Formula; Symmetry; System; Theory; Result
Cs2HfBr5I; I4mm; -; r2SCAN; "lowest Γ-point phonon frequency excluding acoustic modes (imaginary reported as negative) 24.23 cm⁻¹; mean high-frequency relative permittivity 3.227; orientationally averaged refractive index in the long-wavelength limit 1.796; refractive index difference ne − no 0.029"
Ca2Ta2O7; Fd-3m; at 2.5 GPa; GAM; "lowest Γ-point phonon frequency excluding acoustic modes (imaginary reported as negative) -64.70 cm⁻¹; mean high-frequency relative permittivity 4.835; orientationally averaged refractive index in the long-wavelength limit 2.199; refractive index difference ne − no 0.000"
W2NbSi6; No. 69; -; PET-OMAD-S (machine-learned potential); lowest Γ-point phonon frequency excluding acoustic modes (imaginary reported as negative) 134.9 cm⁻¹
Ca2RhNiGe2; No. 115; -; PBEsol; "lowest Γ-point phonon frequency excluding acoustic modes (imaginary reported as negative) 112.7 cm⁻¹; e-ph resistivity at 300 K (I ∥ ab) 46.81 μΩ·cm; ρc (phonon-limited, 300 K) 57.92 μΩ·cm; EPC constant λ 0.574; 300 K electron mean free path 3.341 nm"
ordered Zn0.5Hg0.5Se0.25Te0.75; No. 156; -; PBEsol; lowest Γ-point phonon frequency excluding acoustic modes (imaginary reported as negative) 20.44 cm⁻¹
CaY2SnO6; No. 146; -; r2SCAN+D3(BJ); "lowest Γ-point phonon frequency excluding acoustic modes (imaginary reported as negative) 153.1 cm⁻¹; mean high-frequency relative permittivity 3.760; orientationally averaged refractive index in the long-wavelength limit 1.939; refractive index difference ne − no -0.052"
Ti2ZrVGe2; No. 115; -; r2SCAN; lowest Γ-point phonon frequency excluding acoustic modes (imaginary reported as negative) 111.7 cm⁻¹
Sn3Zn2SeSTe3; No. 8; lattice parameters set to Pb3Zn2SeSTe3 values; PBEsol; lowest Γ-point phonon frequency excluding acoustic modes (imaginary reported as negative) 26.86 cm⁻¹